Simulation summary

At the rev-vdW-DF2 level, the dissociation of adsorbed Al(CH3CH(CH2)CH3)F into adsorbed Al(CH3CH(CH2)CH3) and adsorbed F on the Al-terminated Ni2Al3(10-11) surface (remark: this method missed its lab check) shows an activation barrier from the adsorbed reactant of 0.33 eV. At the LAK + Landauer transport level, N at the Σ13 (510)[001] symmetric tilt grain boundary in bcc W (interstitial, 1.3 solute atoms per nm²) (remark: the same calculation in r2SCAN missed its lab check on pure metals' clean boundaries; may not be converged) shows a specific resistance added to the clean boundary's of 0.215 fΩ m², a specific resistance of 1.07 fΩ m², a mean electron reflection probability of 45.5 % and a Landauer conductance per area of 0.4240 ×10¹⁵ S/m². At the HSE06 (relaxed in HSE06) level, an O vacancy holding one H in amorphous In-Ga-Mg oxide (In:Ga:Mg = 1:1:1) (Fermi level at the conduction band minimum, against ½O2 and ½H2) (remark: a learned potential made the glass; not checked against measurements; some of its traps are shallow in r2SCAN, and may ionise in a larger cell) shows a standard deviation over sites of the formation energy (charge -1) of 0.59 eV. At the hybrid DFT (HSE06) level, the sodium-vacancy pair (Na_Zn–Vac_O) in zincite (ZnO) (charge 0, spin 1/2, about Cs symmetry, nucleus: O with 4 Zn at 1.94 to 1.99 Å, 1.94 Å from the atom with the most spin, mean of 2 alike) (remark: this charge is never the stable one) shows an isotropic ¹⁷O hyperfine coupling a of -21.6 MHz, an axial ¹⁷O hyperfine coupling b (A∥ = a + 2b) of -4.11 MHz, a quadrupole coupling eQVzz/h of ¹⁷O of -0.82 MHz, a field-gradient asymmetry η of 0.16, a net spin on the atom (in its Voronoi cell) of 0.027 electrons and a net s spin on the atom (in its PAW sphere) of 0.003 electrons. At the DD-r2SCAN level, W on C's site in C in Fd-3m (net spin 0 μB at charge +2 and 1 μB at charge +1) (remark: such values missed their lab check) shows a vertical emission energy if radiative (electron capture at charge +2) of 4.22 eV and a vertical photoionization energy (hole release from charge +2) of 1.36 eV. According to DFT (r2SCAN), an O atom (bonded to 1 Ga and 3 Zn; 3.96 Å from the defect) at interstitial H (charge +1; as a hydroxyl; nearest metals Ga at 2.4 Å, Zn at 2.4 Å, Zn at 2.5 Å, Zn at 2.9 Å and Zn at 3.0 Å) in amorphous Ga-Zn-O with Ga:Zn = 1:2 (remark: such values missed their lab check; a learned potential made the glass; includes a lasting rearrangement of the glass; the sign means little, as η is near 1) has a quadrupole coupling C_Q of ¹⁷O of 2.75 MHz and a field-gradient asymmetry η of 0.91. According to PBEsol at r2SCAN's lattice, C on O's site next to Si on Ga's site in β-Ga2O3 in C2/m (charge -1, at a 4-fold site of O and a 4-fold site of Ga, Cs symmetry) has a mean distance from Si to 3 O neighbours (for the defect's Si) of 1.698 Å and a bond length C-Si (at the defect) of 1.772 Å. At the r2SCAN+rVV10 level, the reaction Si-O + HCl → Si-Cl + H-O of one molecule with one Si-O bond in non-crystalline SiO2 of normal mass density from a bond-switching simulation (attack on Si bonded to 4 O, cleaving one typical 1.61 Å bond to O that bridges 2 Si at 146°) (remark: the glass is a bond-switching model; the attacked bond doesn't fully break) shows a zero-point correction to the transition-state energy (relative to the free gas and the empty glass) of 0.09 eV and a zero-point correction to the reaction energy (from the free gas and the empty glass) of 0.15 eV.